Calculated properties

EuPd2Si2 (space group I4/mmm) was studied in r2SCAN, where its largest local spin moment inside an integration sphere equals 6.72 μB.
Within r2SCAN+U, Li2FeGeO4 (space group Pmn2_1) is found to have a largest local spin moment inside an integration sphere of 3.33 μB and an altermagnetic stabilisation energy, min E_other − min EAM of -3.6 meV per magnetic atom.
Mn4AuGeN2 (space group P-6m2) was studied in r2SCAN, where its largest local spin moment inside an integration sphere equals 3.40 μB and its altermagnetic stabilisation energy, min E_other − min EAM equals -148 meV per magnetic atom.
GdPd2Al3 (space group P6/mmm) was studied in r2SCAN, where its largest local spin moment inside an integration sphere equals 7.11 μB.
Y2CoIr3P4 (space group P-4m2) was studied in r2SCAN, where its largest local spin moment inside an integration sphere equals 1.22 μB.
SrAg2RuCl8 (space group P-1) was studied in r2SCAN+rVV10, where its largest local spin moment inside an integration sphere equals 1.15 μB.
Within r2SCAN+U, BaFe3(CO3)4 (space group R3) is found to have a largest local spin moment inside an integration sphere of 3.47 μB.
Within r2SCAN, CaVGe3 (space group P63/mmc) is found to have a largest local spin moment inside an integration sphere of 0.50 μB and an altermagnetic stabilisation energy, min E_other − min EAM of -1.6 meV per magnetic atom.